Compound  Symmetry  System  Functional  Remark  Electron band mass [m0]
GeO8SiTaY  I-4m2  -  DFT-LDA  -  1.52
Cd2Mg5O7  I4/mmm  -1.5% biaxial strain parallel to (001)  DFT (PBE)  -  0.27
Al3In4N8Sc  Pm  -  mBJ  -  0.27
MgGeO3  C2/m  -1% biaxial strain in the (001) plane  DFT (PBEsol)  -  0.34
K2NbO6Sb  Pmm2  -3% (100) biaxial strain, out-of-plane dimension fixed  DFT (PBEsol)  -  0.27
AlNa3SeSi  Ima2  -  DFT (PBEsol)  doubtful  0.18
CaO7Sr2Ti2  I4mm  +2.25% (100) biaxial strain, out-of-plane dimension fixed  revPBE  -  0.64
AlInP2  P3m1  keeping the InGaP2 lattice  DFT (r2SCAN)  -  0.38
ilmenite-type lithium metaarsenate  -  -  optB86b-vdW  -  0.54
FeTaO4  P21/c  -  AM05  doubtful  2.48
Al3As2P  Cmc2_1  +3% [010] uniaxial strain, lateral dimensions fixed  rSCAN  -  0.32
Sn2LaTaO6  C2/m  -  DFT (PBEsol)  -  0.41